{"formula": "CsGaBiH", "sg": "P3m1", "case": "(11-20) surface, 6.8 Å film", "xc": "MGGAC", "E_vac − E_CBM [eV]": 2.38}
{"formula": "tetragonal WMnNi2", "sg": "I4/mmm, no. 139", "xc": "PBEsol+DMFT", "computed band gap [eV]": 0.00}
{"formula": "trigonal TiSn2PtSe8", "sg": "P3m1, no. 156", "xc": "DFT-HSE06", "computed largest energy gap near the Fermi level [eV]": 0.400, "computed HOMO-LUMO gap [eV]": 0.400}
{"formula": "monoclinic Mo2SiGe3", "sg": "Cm, no. 8", "case": "neutral molybdenum-site vacancy (next to 8 Ge and 2 Si), supercell size: 36 atoms, reference: pure elements", "xc": "DFT-r2SCAN", "formation enthalpy [eV]": 2.73}
{"formula": "rhombohedral Hf3ZrCr2Mn6", "sg": "R3m, no. 160", "xc": "DFT (LDA)", "remark": "doubtful: it includes the strain energy of another functional's geometry", "formation energy [eV per atom]": -0.22}
{"formula": "rock salt ZrN", "sg": "Fm-3m, no. 225", "case": "yttrium at the zirconium position, 1 out of 16", "xc": "DFT-r2SCAN", "a [Å]": 4.602, "average nearest-neighbor distance at the 6-coordinate dopant site [Å]": 2.347, "change in cell volume per atom [%]": 1.062}
{"formula": "orthorhombic Ag3AsS4 (100) surface", "sg": "Pmn2_1, no. 31", "case": "slab thickness = 15.5 Å", "xc": "MS0", "remark": "doubtful: it includes the strain energy of another functional's geometry", "surface energy γ [J/m2]": 0.22}
{"formula": "monoclinic Fe10SnPb", "sg": "C2/m, no. 12", "xc": "DFT-PBEsol", "formation energy [eV per atom]": 0.15}